Simulation summary

r2SCAN+rVV10 gives an unsupported 8-cation-layer (011) slab cleaved from ferroelectric o-HfO$_{2}$ (Pca21) (polar c axis, 1 × (3 O → 2 N) per 37 Å² cell on each surface) (remark: not checked against measurements) a separation of cation layers 1 and 2 (layer 1 at the face with positive polarization charge) of 1.615 Å, a separation of cation layers 3 and 4 (layer 1 at the face with positive polarization charge) of 1.694 Å and a separation of cation layers 4 and 5 (layer 1 at the face with positive polarization charge) of 1.828 Å.

LDA predicts that Y-doped monoclinic HfO$_{2}$ (P21/c) with 12.5% of the cation sites substituted, charge-compensating vacancies on 3.12% of the O sites and the dopants clustered on neighbouring sites (relaxed lattice, Hf$_{28}$Y$_{4}$O$_{62}$ simulation cell) (remark: not checked against measurements) has a ΔE relative to the polar Pca2_1 phase of -28.1 meV per formula unit.

RPBE//rev-vdW-DF2 gives the elementary step Ir(CH$_{2}$CHCH$_{2}$)(CO)$_{3}$* → Ir(CH$_{2}$CHCH)(CO)$_{3}$* + H* on CO-covered Ir(211) with 7.7 preadsorbed CO per nm² (periodic surface cell of 1.82 square nanometres) (remark: only an estimate, as no saddle converged; it binds differently on the clean surface) a difference in gas-referenced transition-state energy between the covered and clean surfaces (covered − clean) of 2.62 eV.

GGA-PBEsol predicts that diffusion of interstitial nitrogen in cassiterite (SnO$_{2}$) (path: the lowest for long-range travel along one line, charge +1) (remark: a change of spin could lower the barrier; a rival form or path lies close; the supercell may bias an open shell's anisotropy; not checked against measurements) has a dE_m/dε for in-plane biaxial strain, (001) plane (ε > 0 in tension) of 10 meV/%, a lower limit over orientations of the slope of hopping barrier versus tensile strain, uniaxial loading along [100] of -5 meV/% and a maximum strain derivative of the migration barrier over orientations, uniaxial stress along [100] (tensile strain positive) of 9 meV/%.

DD-RSH-CAM predicts that a selenium atom occupying a fluorine lattice site ($\mathrm{Se_{F}}$) in α-AlF$_{3}$ (remark: this method missed its lab check on levels) has an E$_{ZPL}$ (hole capture, initial charge -1) of 10.06 eV, a relaxation energy for hole capture in charge state -1 of 1.52 eV, an average phonon energy for hole capture in charge state -1 of 71 meV, a lower bound on the Huang–Rhys factor S for hole capture in charge state -1 of 21.5, a classical nonradiative hole-trapping barrier (defect charge -1 before capture) of 11.98 eV and an E$_{em}$ (radiative h⁺ capture, initial charge -1) of 8.54 eV.

r2SCAN ΔSCF on r2SCAN+rVV10 geometries predicts that a Ti atom (in C6H18N3Ti; bonded to 3 N, and to 3 N of the surface) of reacted Ti(NMe2)4 (split into C6H18N3Ti (on N and Si) and C2H6N (on Si)) on clean β-Si$_{3}$N$_{4}$(0001) surface (adsorbed at an areal density of 0.67/nm²) (remark: its lab check passed, but had no case like this; the surface is metastable, as it has a lower form; its calibration, in a metal, may not carry over; other products may be lower; less sure, as electrons probably drifted into a level that the hole pulls down; less sure for a transition metal in a compound) has a binding energy E$_{b}$ of the titanium 2p3/2 level with respect to the vacuum level of the surface without adsorbates (calibrated to one measured line) of 462.31 eV.

HSE06 on r2SCAN geometries gives an O atom (bonded to 3 In; 3.29 Å from the defect) at an O vacancy (charge +2; the missing O was bonded to 2 In and 1 Ga; nearest metals Ga at 2.1 Å, In at 2.5 Å, In at 2.7 Å, In at 3.1 Å and In at 3.2 Å) in amorphous oxide of In and Ga in the atomic ratio 3:1 (remark: such values missed their lab check; a learned potential made the glass) a C_Q (e²qQ/h) of ¹⁷O of 3.11 MHz.

transition-state theory with Eckart tunneling on PW6B95-D3(BJ)//ωB97X-D3(BJ) gives the gas-phase protolysis Zr(CH3O)2Cl2 + CH3OH → Zr(CH3O)3Cl + HCl (remark: the same calculation in ωB97M-V missed its lab check on rates) a log10 of the bimolecular rate constant in cm³/(molecule·s) at 100 °C (high-pressure limit) of -16.8, a log10 of the bimolecular rate constant in cm³/(molecule·s) at 200 °C (high-pressure limit) of -16.3, a log10 of the bimolecular rate constant in cm³/(molecule·s) at 300 °C (high-pressure limit) of -16.0 and a log10 of the bimolecular rate constant in cm³/(molecule·s) at 400 °C (high-pressure limit) of -15.8.

rev-vdW-DF2//r2SCAN+rVV10 gives the removal of one surface atom as SiBr(g) on 4H-SiC(11$\bar{2}$0) with 3.7 HBr nm⁻² adsorbed on the initially clean surface (in-plane supercell area: 1.07 nm2) (remark: not checked against measurements; an upper bound) an energy of removal at the most favourable site found, using surface ligands where any are needed of 7.07 eV.

transition-state theory on RPBE with PBEsol's prefactor gives a single Pt adatom at a triangular-microfacet step edge (B step) on the (0001) face of Ru (remark: the same calculation in r2SCAN+rVV10 missed its lab check on barriers) a hopping rate per path for step descent at 25 °C of 3.3e+06 s⁻¹, a hopping rate per path for step descent at 100 °C of 4.4e+07 s⁻¹, a hopping rate per path for step descent at 250 °C of 8.3e+08 s⁻¹ and a hopping rate per path for step descent at 400 °C of 4.2e+09 s⁻¹.

HSE06 ΔSCF on r2SCAN+rVV10 geometries gives a C atom (in C6H13O3V; bonded to O and 2 C) of the adsorbed product of the step O-VO(OiPr)2* + H → O-VO(OiPr)(OCMe2)* + H2 (earlier: VO(OiPr)3 binds at O-H and loses OiPr as iPrOH) on α-cristobalite SiO2(101) with 4.9 single silanols per nm² (coverage 0.61 per nm²) (remark: not checked against measurements; the product may have lower forms; less sure, as electrons probably drifted into a level that the hole pulls down) a core-level C 1s binding-energy shift (relative to C bonded to H, O and 2 C in gaseous VO(OiPr)3) of 1.10 eV.

r2SCAN+rVV10 gives the clean Mo(100) surface after uptake of 1.3 H atoms/nm² (in-plane supercell area: 0.79 nm2) (remark: r2SCAN+rVV10's magnetism here may be an artefact) a Q$_{Bader}$ (mean, before modification) of surface Mo that ends up bonded to 1 added H of -0.10 e, a ⟨q$_{Bader}$⟩ after modification, surface Mo coordinated by 1 added H of 0.16 e, a mean Mo–Mo back-bond length before modification, for back bonds that stay intact, surface Mo bonded to 1 of the added H of 2.713 Å and a mean bond distance from surface Mo carrying 1 added H to its back-bonded Mo neighbours, intact bonds, after modification of 2.816 Å.